DFT results

With DD-RSH-CAM, we obtain for Zn in an interstitial position in zinc-blende AlP (remark: this charge state isn't settled) a Zn–P nearest-neighbour bond length for charge +2 of 2.39 Å, a Zn–P nearest-neighbour bond length for charge +1 of 2.42 Å and a Zn–Al nearest-neighbour bond length for charge 0 of 2.51 Å.